Computed values

optB88-vdW run on intermetallic AgZn7Ga4 (P-3m1), Li_{Ag} center, site fraction 1/4 finished: electronic density of states near the Fermi level (within about 0.4 eV) = 0.273 states/eV per atom